Calculated properties

1. Ti5Ga11 (P4mm): r2SCAN ε′(633 nm) 7.9, imaginary part of the relative permittivity at 633 nm 27
2. RhTaO4 (Cmmm): r2SCAN ε′(633 nm) 8.1, imaginary part of the relative permittivity at 633 nm 2.6
3. SrMgPt2Ga2 (P-3m1): r2SCAN ε′(633 nm) -2.7, imaginary part of the relative permittivity at 633 nm 12
4. V4AlC2P (P-6m2): r2SCAN ε′(633 nm) 3.2, imaginary part of the relative permittivity at 633 nm 20
5. ScFePd6 (P4/mmm): r2SCAN ε′(633 nm) 5.8, imaginary part of the relative permittivity at 633 nm 21
6. AgRh2Te4 (Fd-3m): r2SCAN+rVV10 ε′(633 nm) 8.2, imaginary part of the relative permittivity at 633 nm 18
7. Mg14ZnAl (Amm2): r2SCAN ε′(633 nm) -34, imaginary part of the relative permittivity at 633 nm 11
8. La3Pd8Zn (R3m): r2SCAN ε′(633 nm) 2.5, imaginary part of the relative permittivity at 633 nm 18
9. Hf2Rh2Sn (P4/mbm): r2SCAN ε′(633 nm) 4.0, imaginary part of the relative permittivity at 633 nm 16
10. TiRhIn (P-62m): r2SCAN ε′(633 nm) 2.1, imaginary part of the relative permittivity at 633 nm 30
11. La2AgSi (Amm2): r2SCAN ε′(633 nm) -0.25, imaginary part of the relative permittivity at 633 nm 18
12. Pt4Ag3 (Cm): r2SCAN ε′(633 nm) -13, imaginary part of the relative permittivity at 633 nm 24